Calculated properties

Task: estimate the CCSD(T)//ωB97X-D3(BJ) result for the gas-phase ion-pair dissociation e⁻ + SiHFBr₂ → SiFBr₂⁺ + H⁻ + e⁻ (remark: not checked against measurements).
Answer: thermochemical threshold Eth(0 K) 11.09 eV